Computed values

- orthorhombic AlRuGa in Cmcm: MACE-MPA-0 (machine-learned potential) average volume per atom 14.1 Å³/atom
- hexagonal Zr$_{3}$Ti$_{3}$Si$_{2}$P in P$\bar{6}$2m: PET-OMat-S (machine-learned potential) average volume per atom 17.2 Å³/atom
- tetragonal ScZrTi$_{2}$Sb$_{2}$ in I4mm: MACE-MPA-0 (machine-learned potential) average volume per atom 20.7 Å³/atom
- orthorhombic CaZnSi in Imma: SG4 average volume per atom 18.2 Å³/atom
- cubic Pd$_{2}$AlSn$_{3}$ in Pn$\bar{3}$m: r²SCAN average volume per atom 21.2 Å³/atom
- orthorhombic TiRh$_{5}$ in Cmmm: PET-MAD-S 1.6 (machine-learned potential) average volume per atom 14.0 Å³/atom
- tetragonal HfCuGa$_{5}$ in P4/mmm: vdW-DF3-opt1 average volume per atom 16.5 Å³/atom
- tetragonal Ca$_{4}$BiS$_{2}$I in I4/mmm: HISS+SOC average volume per atom 28.8 Å³/atom
- SrPtCuZn in R3m: r²SCAN average volume per atom 21.4 Å³/atom
- hexagonal ZrTaAlC in P$\bar{6}$m2: MACE-MPA-0 (machine-learned potential) average volume per atom 15.7 Å³/atom
- orthorhombic AlBiO$_{4}$ in Cmmm: OFR2 average volume per atom 11.3 Å³/atom
- orthorhombic FrPdH$_{2}$ in Cmcm: r²SCAN-L average volume per atom 23.1 Å³/atom